First-principles data

CaHfN2 (R-3m) by r2SCAN => calculated least direct gap 1.66 eV, calculated band gap with spin-orbit coupling 0.83 eV
Y2MnCrO6 (P21/c) by r²SCAN+U => calculated least direct gap 1.35 eV
LiRhF6 (R-3) by r2SCAN => calculated least direct gap 0.37 eV
Cu2MgSnSe4 (I-42m) by r2SCAN => calculated least direct gap 0.22 eV, calculated band gap with spin-orbit coupling 0.19 eV